{"compound": "V12Ga3Si", "space_group": "Pmmm", "method": "r2SCAN", "net magnetization [μB/atom]": 0.00}
{"compound": "YHfCu2Ga2", "space_group": "P-6m2", "method": "r2SCAN", "net magnetization [μB/atom]": 0.12}
{"compound": "Ti6Ir5Pd", "space_group": "C2/m", "method": "r2SCAN", "net magnetization [μB/atom]": 0.00}
{"compound": "La3CuSi2", "space_group": "Pnma", "method": "r2SCAN", "net magnetization [μB/atom]": 0.31}